Calculated properties

hybrid DFT (HSE06) gives the (101) facet of Pr₆N₃S₄Br in Pnma (outermost layer Pr, subsurface Pr₂NS₂Br, from the bulk band edges) (remark: 4f levels left out) an ionization potential of 5.2 eV.
hybrid DFT (HSE06) gives the (001) surface of Zn3Mn3O8 in C2/m (ending in half a plane of Mn over Zn, from the bulk band edges) an ionization potential of 4.5 eV.
hybrid DFT (HSE06) gives the (101̄0) facet of PbRbIO₆ in P6₃22 (outermost layer Pb (out of PbI), subsurface 2 O, 2 O, I (out of PbI) and 2 O, from the bulk band edges) an ionization potential of 7.1 eV.
r²SCAN+rVV10 predicts that the (101) facet of AlGaAg₂Te₄ in I4̄ (outermost layer Ag, subsurface Te, Ag, Te and Ga, from the bulk band edges) has an ionization potential of 5.1 eV.